DFT results

compound	space group	system	method	remark	result
CoS	F-43m	-	PET-OMat-S (machine-learned potential)	-	highest phonon frequency at q = 0 for the cell used in the calculation 391.1 cm^-1
MgCdZn2S3Se	Cm	-	r2SCAN	-	hole effective mass (harmonic mean over directions) 0.480 m_e; highest phonon frequency at q = 0 for the cell used in the calculation 345.6 cm^-1; mixing enthalpy with respect to Cmm2 Cd2Zn2S3Se and Cmm2 Mg2Zn2S3Se 0.408 meV/atom
SiGeO4	Cm	-	LDA	doubtful: it includes the strain energy of another functional's geometry	mixing enthalpy with respect to I-4 SiO2 and I-4 GeO2 13.29 meV/atom
ZrSiC2	P3m1	at p = 10 GPa	LDA (VWN)	-	calculated band gap 0.7 eV
Ag2B2TeS2Se	C2	ε_biax = +3.6% in the (001) plane	r2SCAN	without LO-TO splitting	top zone-centre optical mode 622 cm^-1
MoP2	Cmc21	+2% biaxial strain in the (100) plane, other dimensions held	r2SCAN	-	mean nearest-neighbour (NN) spacing 2.294 Å; minimum distance from Mo to its nearest neighbors 2.503 Å; d_max from Mo to its first coordination shell 2.574 Å
Cd2AlIn3O8	R-3m	-	r2SCAN	-	calculated band gap 1.7 eV
MgPt2In	I4/mmm	-	AM05+SOC	-	density of states within about 0.2 eV of the Fermi energy 0.256 states/eV per atom; ⟨vF⟩ 9.464 10⁵ m/s